DFT (PBE) predicts that Hf$_4$ZrC$_2$N$_3$ (Imm2) has a d$_{max}$ from N to its first coordination shell of 2.334 Å. DFT (PBEsol) predicts that ordered In$_{0.25}$Al$_{0.75}$N (Cm) (+1% strain applied along the [001] axis) has a d$_{max}$ from N to its first coordination shell of 2.122 Å and an average strain perpendicular to the loading direction of -0.264 %. DFT (PBE) gives YAl$_2$GaN$_4$ (Cmmm) ((010) plane strained biaxially by +4.5%) a d$_{max}$ from N to its first coordination shell of 2.346 Å and a strain perpendicular to the (010) plane of -4.053 %. DFT (PBEsol) gives Y$_3$Sc$_4$GaN$_8$ (Pmmm) a d$_{max}$ from N to its first coordination shell of 2.384 Å. DFT (PBE) predicts that orthorhombic zinc germanium dinitride (Pna2$_1$) ((100) plane strained biaxially by -1.5%) has a d$_{max}$ from N to its first coordination shell of 2.050 Å and a strain perpendicular to the (100) plane of 1.004 %. DFT (PBEsol) gives Sb4N3F3 (C2/m) (at 12 GPa) a d$_{max}$ from N to its first coordination shell of 2.894 Å and a volumetric strain of -14.83 %. DFT (PBE) predicts that YScGa$_2$N$_4$ (Cm) (pressurized to 3 GPa) has a d$_{max}$ from N to its first coordination shell of 2.329 Å and a volumetric strain of -2.004 %. DFT (PBEsol) predicts that YScGaN$_3$ (Cm) ((001) plane strained biaxially by +3%) has a d$_{max}$ from N to its first coordination shell of 2.638 Å and a strain perpendicular to the (001) plane of -2.258 %. DFT (PBEsol) gives Ta$_2$NbN$_3$ (Imm2) a d$_{max}$ from N to its first coordination shell of 2.225 Å. DFT (r2SCAN) gives Zr$_3$N$_2$O$_3$ (Cmc2$_1$) ((001) plane strained biaxially by -0.75%) a d$_{max}$ from N to its first coordination shell of 2.234 Å and a strain perpendicular to the (001) plane of 0.582 %. DFT (PBEsol) predicts that Si$_2$GeN$_4$ (P1) (+0.5% strain applied along the [010] axis) has a d$_{max}$ from N to its first coordination shell of 1.861 Å and an average strain perpendicular to the loading direction of -0.126 %. DFT-LDA predicts that ordered W$_{0.5}$Mo$_{0.5}$N (Pmm2) has a d$_{max}$ from N to its first coordination shell of 2.194 Å. DFT (PBE) gives Ti$_4$CN$_3$ (Cmmm) (+2.4% strain applied along the [001] axis) a d$_{max}$ from N to its first coordination shell of 2.164 Å and an average strain perpendicular to the loading direction of -0.508 %. DFT (PBEsol) gives ordered Ga$_{0.625}$Al$_{0.375}$N (Cm) (+0.75% strain applied along the [001] axis) a d$_{max}$ from N to its first coordination shell of 1.964 Å and an average strain perpendicular to the loading direction of -0.182 %. DFT (r2SCAN) gives ordered Sc$_{0.8}$In$_{0.2}$N (Immm) (-1.2% strain applied along the [001] axis) a d$_{max}$ from N to its first coordination shell of 2.314 Å and an average strain perpendicular to the loading direction of 0.251 %. DFT (r2SCAN) gives Ti6CN5 (C2/m) (+1% biaxial strain in the (100) plane) a d$_{max}$ from N to its first coordination shell of 2.192 Å and a strain perpendicular to the (100) plane of -0.581 %. DFT (PBE) gives HfWMo2N4 (P2/m) (external pressure of 2 GPa) a d$_{max}$ from N to its first coordination shell of 2.240 Å and a volumetric strain of -0.611 %. DFT (PBEsol) gives Nb$_2$NAsO (P2/m) (pressurized to 2 GPa) a d$_{max}$ from N to its first coordination shell of 2.038 Å and a volumetric strain of -1.516 %. DFT (PBEsol) predicts that CrNb2CN2 (Immm) (+1.2% biaxial strain in the (001) plane) has a d$_{max}$ from N to its first coordination shell of 2.272 Å and a strain perpendicular to the (001) plane of -0.930 %. DFT (PBEsol) predicts that GaAl3N4 (Pm) (+1.2% uniaxial strain along [100]) has a d$_{max}$ from N to its first coordination shell of 1.957 Å and an average strain perpendicular to the loading direction of -0.296 %. DFT (r2SCAN) predicts that ordered YSc$_{0.5}$In$_{1.5}$N$_3$ (C2) (+2.4% strain applied along the [001] axis) has a d$_{max}$ from N to its first coordination shell of 2.514 Å and an average strain perpendicular to the loading direction of -0.514 %. DFT (r2SCAN) predicts that Na3BN2 (P21/c) (+1.6% biaxial strain in the (100) plane) has a d$_{max}$ from N to its first coordination shell of 1.350 Å. DFT (r2SCAN) gives ordered In$_{0.75}$Al$_{0.25}$N (Pm) ((001) plane strained biaxially by -1.5%) a d$_{max}$ from N to its first coordination shell of 2.224 Å and a strain perpendicular to the (001) plane of 1.271 %. DFT (PBE) gives Hf$_2$Ti$_3$Mo$_3$N$_8$ (Pm) (pressurized to 5 GPa) a d$_{max}$ from N to its first coordination shell of 2.482 Å and a volumetric strain of -1.852 %.